First-principles data

1. low-density non-crystalline InGaZnO4 (mass density 5.53 g/cm³), In atom (bonded to 5 O; 3.45 Å from the defect) at interstitial H (charge -1; as H on metal; nearest metals Ga at 1.5 Å, Ga at 2.5 Å, Zn at 2.8 Å, Ga at 3.3 Å and Ga at 3.4 Å): r²SCAN (remark: such values missed their lab check, which had only other elements; a learned potential made the glass; usually not the lowest form at this charge; includes a lasting rearrangement of the glass) quadrupole coupling C_Q of ¹¹⁵In 225 MHz, field-gradient asymmetry η 0.84
2. amorphous indium gallium zinc oxide with an atomic ratio of In:Ga:Zn = 2:1:1, In atom (neighbours O at 2.05, 2.11, 2.16, 2.17 and 2.18 Å; nearest metal Zn at 3.06 Å; 2.52 Å from the defect) at interstitial H (charge +1; as a hydroxyl; nearest metals In at 2.5 Å, Ga at 2.7 Å, In at 2.7 Å, In at 2.8 Å and In at 3.1 Å): r²SCAN (remark: such values missed their lab check, which had only other elements; a learned potential made the glass; the sign means little, as η is near 1) quadrupole coupling C_Q of ¹¹⁵In 303 MHz, field-gradient asymmetry η 0.88
3. a-In2O3, In atom (bonded to 5 O; 3.13 Å from the defect) at interstitial H (charge +1; as a hydroxyl; nearest metals In at 2.7 Å, In at 2.8 Å, In at 3.1 Å, In at 3.2 Å and In at 3.2 Å): LAK on r²SCAN geometries (remark: such values missed their lab check, which had only other elements; a learned potential made the glass; includes a lasting rearrangement of the glass; the sign means little, as η is near 1) quadrupole coupling C_Q of ¹¹⁵In 126 MHz
4. non-crystalline In-Zn oxide of metal composition In:Zn = 2:1, In atom (bonded to 6 O at 2.07 to 2.27 Å), non-defective cell, melt-quench realization 2: r²SCAN with semicore states (remark: such values missed their lab check, which had only other elements; a learned potential made the glass) quadrupole coupling C_Q of ¹¹⁵In -184 MHz
5. amorphous In-Ga-Zn oxide (In:Ga:Zn = 2:2:1), In atom (bonded to 5 O; 2.48 Å from the defect) at interstitial H (charge -1; as a hydroxyl; nearest metals In at 2.5 Å, Zn at 2.5 Å, In at 2.9 Å, Zn at 3.0 Å and In at 3.2 Å): HSE06 on r²SCAN geometries (remark: such values missed their lab check, which had only other elements; a learned potential made the glass; metals trap two of the electrons, and in HSE06 such forms are almost never as stable as charge +1; includes a lasting rearrangement of the glass) quadrupole coupling C_Q of ¹¹⁵In 333 MHz
6. amorphous indium gallium zinc oxide with an atomic ratio of In:Ga:Zn = 10:1:1, In atom (bonded to 5 O; 3.55 Å from the defect) at interstitial H (charge -1; as a hydroxyl; nearest metals Zn at 2.5 Å, In at 2.6 Å, In at 2.7 Å, In at 3.4 Å and In at 3.6 Å): HSE06 on r²SCAN geometries (remark: such values missed their lab check, which had only other elements; a learned potential made the glass; it may ionize in a larger cell; metals trap two of the electrons, and in HSE06 such forms are almost never as stable as charge +1; includes a lasting rearrangement of the glass) quadrupole coupling C_Q of ¹¹⁵In -156 MHz
7. amorphous In-Ga-Zn oxide (In:Ga:Zn = 4:2:3), In atom (bonded to 5 O; to 4 O without the defect; 3.15 Å from the defect) at interstitial H (charge -1; as H on metal; nearest metals In at 1.8 Å, In at 2.2 Å, Zn at 2.4 Å, In at 2.5 Å and In at 3.1 Å): HSE06 on r²SCAN geometries (remark: such values missed their lab check, which had only other elements; a learned potential made the glass; usually not the lowest form at this charge) quadrupole coupling C_Q of ¹¹⁵In -259 MHz
8. amorphous indium gallium zinc oxide with an atomic ratio of In:Ga:Zn = 4:1:1, In atom (with a share of the trapped electrons; neighbours O at 2.08, 2.10 and 2.15 Å; nearest metal In at 2.86 Å; 1.48 Å from the defect) at an O vacancy (charge 0; the missing O was bonded to 3 In; nearest metals In at 1.5 Å, In at 1.9 Å, In at 2.9 Å, In at 3.5 Å and In at 3.7 Å): LAK on r²SCAN geometries (remark: such values missed their lab check, which had only other elements; a learned potential made the glass; the structure isn't a minimum in HSE06) quadrupole coupling C_Q of ¹¹⁵In 163 MHz, field-gradient asymmetry η 0.37
9. amorphous indium gallium zinc oxide with an atomic ratio of In:Ga:Zn = 2:1:2, In atom (bonded to 6 O; 3.56 Å from the defect) at interstitial H (charge -1; as H on metal; nearest metals In at 1.8 Å, Zn at 1.8 Å, In at 3.0 Å, Zn at 3.1 Å and Zn at 3.2 Å): r²SCAN (remark: such values missed their lab check, which had only other elements; a learned potential made the glass; usually not the lowest form at this charge) quadrupole coupling C_Q of ¹¹⁵In -88 MHz, field-gradient asymmetry η 0.13
10. amorphous In-Ga-Zn oxide (In:Ga:Zn = 3:1:1), In atom (bonded to 6 O; 3.89 Å from the defect) at an O vacancy holding one H (charge -1; as H on metal; the missing O was bonded to 3 In and 1 Ga; nearest metals Ga at 1.4 Å, In at 2.0 Å, In at 2.5 Å, In at 3.6 Å and Ga at 3.9 Å): HSE06 on r²SCAN geometries (remark: such values missed their lab check, which had only other elements; a learned potential made the glass; metals trap two of the electrons, and in HSE06 such forms are almost never as stable as charge +1) quadrupole coupling C_Q of ¹¹⁵In 172 MHz
11. non-crystalline In-Ga oxide of metal composition In:Ga = 3:1, In atom (with a share of the trapped electrons; neighbours O at 2.09, 2.26, 2.29 and 2.35 Å; nearest metal Ga at 2.75 Å; 3.53 Å from the defect) at interstitial H (charge -1; as a hydroxyl; nearest metals In at 2.6 Å, Ga at 2.8 Å, Ga at 2.8 Å, In at 2.9 Å and Ga at 3.0 Å): r²SCAN (remark: such values missed their lab check, which had only other elements; a learned potential made the glass; it may ionize in a larger cell; metals trap two of the electrons, and in HSE06 such forms are almost never as stable as charge +1; the sign means little, as η is near 1) quadrupole coupling C_Q of ¹¹⁵In -290 MHz, field-gradient asymmetry η 0.92